First-principles data

AlN(0001), with NH2 on three in four of the top Al atoms and NH3 on the rest, reaction N-H* + HfCp(NMe2)3 → N-Hf(NMe2)3* + CpH (HfCp(NMe2)3 = (cyclopentadienyl)tris(dimethylamido)hafnium), 1.00 nm² cell, gas at 10 Pa by transition-state theory on rev-vdW-DF2//r²SCAN+rVV10 (remark: this method missed its lab check on sticking probabilities; a lower path may exist; other bonds change too; the polar slab has an unscreened field; with estimated vibrations) → common logarithm of the net per-site reaction rate in s⁻¹ at 150 °C, competition from other reactions ignored -33.6, common logarithm of the net per-site reaction rate in s⁻¹ at 250 °C, competition from other reactions ignored -28.0, common logarithm of the net per-site reaction rate in s⁻¹ at 350 °C, competition from other reactions ignored -24.2, common logarithm of the net per-site reaction rate in s⁻¹ at 450 °C, competition from other reactions ignored -21.4
unpassivated germanium (100) in the p(2×2) tilted-dimer structure, C atom (bonded to H, O and 2 C) of intact adsorbed iPrOH, θ = 0.78 nm⁻² by HSE06 ΔSCF on r²SCAN+rVV10 geometries (remark: not checked against measurements; less sure, as electrons probably drifted into a level that the hole pulls down) → core-level C 1s binding-energy shift (relative to C bonded to H, O and 2 C in gaseous iPrOH) -0.54 eV
IGZO in P2/m, defect pair of an Al substitutional on Zn and the O self-interstitial, Ga/Zn row ordering, q = +1, O site with 2 Ga neighbors at 1.89–1.90 Å and 2 Zn neighbors at 1.99–2.34 Å by r²SCAN (remark: such values missed their lab check) → initial-state ΔBE(O 1s) vs. defect-free crystal (single atom at r = 3.3 Å from defect center) 0.64 eV, initial-state ΔBE(O 1s) vs. defect-free crystal (single atom at r = 3.4 Å from defect center) 0.57 eV, initial-state ΔBE(O 1s) vs. defect-free crystal (single atom at r = 3.6 Å from defect center) 0.65 eV, initial-state ΔBE(O 1s) vs. defect-free crystal (single atom at r = 4.0 Å from defect center) 0.72 eV
(101) face of alpha-cristobalite SiO₂ with 2.4 O-bound trimethylsilyl groups and 2.4 OH groups per square nanometre, Cl atom (bonded to Si of the surface) of reacted BCl3 (split into CH3BCl2 (with CH3 from the slab, with no bond to the surface) and Cl (on Si)), θ = 0.61 nm⁻² by r²SCAN ΔSCF on r²SCAN+rVV10 geometries (remark: not checked against measurements; one of several forms of this termination; other products may be lower) → Cl 2p3/2 XPS chemical shift referenced to the Cl atom bonded to B in the free BCl₃ molecule -2.43 eV, initial-state contribution to the chlorine 2p3/2 chemical shift from chlorine bonded to boron in BCl₃ vapour -1.41 eV, final-state contribution to the Cl 2p3/2 core-level shift relative to Cl bonded to B in gas-phase BCl₃ -1.02 eV